Computed values

Compound; Case; Functional; Remark; Result
Si(111), with one H on each top Si atom; etch step (*Si)3Si• + FNO(g) → (*Si)3SiF + NO(g) (the dangling bond taking F from FNO), 1.15 nm² cell; r²SCAN+rVV10; other bonds change too; ΔE_ZPE (separated reactants → separated products) 0.00 eV
amorphous SiO2 with 4.1 Si-CH3 per nm²; etch step (*O)3Si(CH3) + HF(g) + HF(g) → (*O)3SiF + CH4(g) + HF(g) (HF replacing CH3, with a second HF as the proton's relay), at the Si that starts bonded to O at 1.62, O at 1.64, O at 1.67 and C at 1.85 Å, whose 1.85 Å bond breaks, 1.45 nm² cell; r²SCAN+rVV10; "may include the release of crowding strain; one patch of a glass that a learned potential made; one site of one small amorphous model"; ΔE_ZPE (separated reactants → separated products) 0.04 eV
hydrogen-passivated (2×1) reconstruction of the germanium (001) surface, outside the reaction site; reaction Cl* + H* → HCl(g) (recombinative desorption) at the two atoms of one dimer (Ge-Cl and Si-H), 2.56 nm² simulation cell; r²SCAN+rVV10; -; difference in zero-point energy between the separated products and the reactant state (products minus reactant) -0.07 eV